MgO, lithium replacing magnesium neighboring nitrogen replacing oxygen (LiMg–NO), charge +1, spin 1/2, about C1 symmetry, nucleus: O with 1 N at 1.44 Å, 1 Li at 1.92 Å and 3 Mg at 1.99 to 2.28 Å, 1.44 Å from the atom with the most spin by r2SCAN on HSE06 geometries (remark: this charge is never the stable one) → ¹⁷O quadrupole coupling constant -13.5 MHz, spin-up minus spin-down electron count in the atom's Voronoi cell 0.141 electrons
hexagonal La2O3 in P-3m1, Zr on La's site next to a vacancy of O, charge 0, spin 1/2, on the O site with 4 La at a mean 2.39 Å, about Cs symmetry, nucleus: O with 1 Zr at 2.06 Å and 3 La at 2.37 to 2.46 Å, 2.06 Å from the atom with the most spin, mean of 2 alike by HSE06 (remark: this charge is never the stable one; the sign means little, as η is near 1) → ¹⁷O quadrupole coupling constant -0.68 MHz, η_Q 0.90
α-quartz SiO2 in P3221, aluminum replacing silicon neighboring a potassium interstitial (Al_Si–K_i), charge +1, spin 1/2, about C1 symmetry, nucleus: O with 2 Si at 1.61 to 1.62 Å, 2.56 Å from the atom with the most spin by r2SCAN on HSE06 geometries (remark: HSE06, which gave the structure, may spread the hole too far) → ¹⁷O quadrupole coupling constant -4.59 MHz, spin-up minus spin-down electron count in the atom's Voronoi cell 0.070 electrons
cubic Y2O3, hafnium replacing yttrium (HfY), charge 0, spin 1/2, on the Y site with 6 O at a mean 2.28 Å, about C1 symmetry, nucleus: O with 4 Y at 2.21 to 2.29 Å, 4.47 Å from the atom with the most spin by DD-PBE0 on HSE06 geometries (remark: the sign means little, as η is near 1) → ¹⁷O quadrupole coupling constant -0.91 MHz
ZrHfO4 in Pc, fluorine replacing oxygen neighboring tungsten replacing hafnium (FO–WHf), polar orthorhombic phase, Hf and Zr in alternate (001) planes, charge -1, spin 1, on the O site with 2 Hf and 1 Zr at a mean 2.11 Å, about C1 symmetry, nucleus: O with 2 Zr at 1.99 to 2.10 Å and 1 W at 2.06 Å, 2.06 Å from the atom with the most spin by PBEsol on HSE06 geometries (remark: the sign means little, as η is near 1) → ¹⁷O quadrupole coupling constant -1.74 MHz
monoclinic ZrO2, fluorine replacing oxygen neighboring scandium replacing zirconium (FO–ScZr), charge +1, spin 1/2, on the O site with 3 Zr at a mean 2.09 Å, about C1 symmetry, nucleus: O with 3 Zr at 2.04 to 2.22 Å, 2.69 Å from the atom with the most spin by r2SCAN on HSE06 geometries → ¹⁷O quadrupole coupling constant -1.83 MHz, spin-up minus spin-down electron count in the atom's Voronoi cell 0.086 electrons
zircon (ZrSiO4), phosphorus replacing silicon (PSi), charge 0, spin 1/2, about Cs symmetry, nucleus: O with 1 Si at 1.61 Å and 2 Zr at 2.19 to 2.21 Å, 2.21 Å from the atom with the most spin, mean of 2 alike by r2SCAN on HSE06 geometries (remark: this charge is never the stable one; the sign means little, as η is near 1) → ¹⁷O quadrupole coupling constant -2.50 MHz
rutile SnO2, aluminum replacing tin neighboring nitrogen replacing oxygen (AlSn–NO), charge -1, spin 1/2, about C2v symmetry, nucleus: O with 1 Al at 1.97 Å and 2 Sn at 2.04 to 2.05 Å, 2.79 Å from the atom with the most spin, mean of 4 alike by r2SCAN on HSE06 geometries → ¹⁷O quadrupole coupling constant 5.69 MHz, spin-up minus spin-down electron count in the atom's Voronoi cell 0.013 electrons